Simulation summary

formula  symmetry  case  method  electronic density of states near the Fermi level (within about 0.2 eV) [states/eV per atom]
MgSc2B6  P6/mmm, No. 191  (10-10) surface plane, 9.3 Å thick  DFT-PBEsol  0.243
Ta2InSe2S2  Imm2, No. 44  (100) surface plane, 8.5 Å thick  DFT-r2SCAN  0.331